With r2SCAN meta-GGA, we obtain for an extra Ni atom in amorphous SiO2 with one OH group to six Si (charge 0, mean over cells) (remark: the glass is a bond-switching model) a Bader net charge qB of Ni at the initial site of the migration path of 1.15 e, a net spin moment at the initial site of the migration path of 2 Bohr magnetons, a nearest-neighbor distance of Ni in the initial state of migration of 1.61 Å and an elastic strain energy of the glass network at the start of migration of 6.34 eV.
With r2SCAN meta-GGA, we obtain for diffusion of interstitial Ni in HfC (hafnium monocarbide) (Fm-3m) a QTAIM (Bader) net atomic charge of Ni at the saddle point of -0.18 e, a transition-state nickel magnetic moment of 0 Bohr magnetons, a transition-state relaxation volume of 17.0 Å^3, a shortest Ni–C separation in the transition-state geometry of 1.83 Å and a shortest Ni–Hf separation in the transition-state geometry of 2.12 Å.
Calculations on Ni interstitial in a-MgSiO3 (in the +2 charge state, mean over the most stable site of each cell) with r2SCAN meta-GGA (remark: a learned potential made the glass) yield a Bader partial charge of nickel of 1.26 e and a N↑ − N↓ of 2 Bohr magnetons.
Calculations on an extra Ni atom in amorphous sp²-bonded BN (charge +2, mean over cells' lowest sites) with r2SCAN meta-GGA (remark: the glass is a bond-switching model) yield a Bader partial charge of nickel of 1.01 e and a N↑ − N↓ of 1.3 Bohr magnetons.
With r²SCAN on r²SCAN+rVV10 geometries, we obtain for a Ni atom (in C5H5Ni; bonded to 5 C, and to O of the surface) of the adsorbed product of the step O-H* + NiCp2 → O-Ni(C5H5)* + CpH on low-cristobalite SiO2 (101) facet terminated by single silanols at 4.9/nm² (adsorbed at an areal density of 0.61/nm²) (remark: the product may have lower forms; less sure, as electrons probably drifted into a level that the hole pulls down) a Q_Bader of Ni (final state, incl. core-hole charge) of 0.87 e, a local spin moment of Ni in the presence of the core hole of 0.42 Bohr magnetons and a core-hole-induced increase in the adsorbate's Bader electron count (overestimates CT) of 0.25.
Calculations on Ni interstitial in a-Ta3N5 (+2 charge state, average over supercells) with r2SCAN meta-GGA (remark: a learned potential made the glass) yield a Bader net charge qB of Ni at the initial site of the migration path of 1.00 e, a net spin moment at the initial site of the migration path of 1 Bohr magnetons, a nearest-neighbor distance of Ni in the initial state of migration of 1.96 Å and an elastic strain energy of the glass network at the start of migration of 1.69 eV.
Calculations on Ni interstitial in a-Zr2Al2O7 (0 charge state, average over supercells) with r2SCAN meta-GGA (remark: a learned potential made the glass; charge or spin leaves the guest in some cells) yield a Bader net charge qB of Ni at the initial site of the migration path of 0.49 e, a net spin moment at the initial site of the migration path of 1 Bohr magnetons, a nearest-neighbor distance of Ni in the initial state of migration of 1.93 Å and an elastic strain energy of the glass network at the start of migration of 1.41 eV.
With r²SCAN on r²SCAN+rVV10 geometries, we obtain for a surface Ni atom (bonded to 9 Ni, and to C and Co of the adsorbate; 0.1 Å above the adsorbate-free surface's top heavy atom) beside the adsorbed product of the step CoCp(CO)2 → Co(C5H5)(CO)* + CO* on clean Ni(111) surface (adsorbed at an areal density of 1.20/nm²) (remark: the product may have lower forms) an initial-state Bader charge of Ni (no core hole) of 0.04 e, a Q_Bader of Ni (final state, incl. core-hole charge) of 0.21 e, an on-site spin magnetic moment μs of Ni (ground state, no core hole) of 0.49 Bohr magnetons and a local spin moment of Ni in the presence of the core hole of -0.03 Bohr magnetons.
With r2SCAN meta-GGA, we obtain for Ni diffusing by the vacancy mechanism in Mo-Al compound Mo3Al (Pm-3n) (substitutional on the Mo site, paired with V_Mo) a Bader charge of Ni in the lowest-energy configuration of -0.65 e, a magnetic moment of Ni in the lowest-energy state of 0 Bohr magnetons, a relaxation volume in the lowest-energy state of -7.0 Å^3, a d_min(Ni-Mo) in the lowest-energy configuration of 2.51 Å and a d_min(Ni-Al) in the lowest-energy configuration of 2.61 Å.